DFT results

CdMg4S4Se (space group I-4m2), -3% biaxial strain in the (110) plane | r2SCAN | average volume per atom 23.4 A^3/atom
PtV3Hf2 (space group R-3m, No. 166), uniaxial strain ε = -0.75% along [0001] | r2SCAN | cell parameter a 5.094 Å | c 13.00 Å | theoretical density 12.03 g/cm^3 | average nearest-neighbour interatomic distance 2.706 Å | shortest Hf–neighbor distance in the first coordination shell 2.990 Å | largest Hf–ligand distance in the first coordination shell 3.254 Å
Al2PTaO8 (space group Cmmm) | PBEsol | frequency of the lowest Γ-point optical mode (negative values denote imaginary frequencies) -126.2 cm⁻¹ | ⟨ε∞⟩ 4.366 | mean long-wavelength refractive index 2.090
Ir3Fe (space group Fmmm, No. 69) | MACE-MPA-0 (machine-learned potential) | average volume per atom 14.0 A^3/atom
In3AlP3Bi (space group Cm) | HISS | computed Eg (direct) 0.522 eV | reciprocal of the direction-averaged inverse hole effective mass 0.138 m_0
RbMgSb (space group P4/nmm), at 1.5 GPa | r2SCAN | computed E_gap 1.51 eV
Zn2TeSe (space group Cm, No. 8) | PBEsol (remark: doubtful) | cell parameter a 15.03 Å | largest Se–ligand distance in the first coordination shell 2.622 Å
TiSn3S3Se5 (space group P3m1) | PET-MAD-S 1.6+D3(BJ) (machine-learned potential) | bulk elastic modulus 36 GPa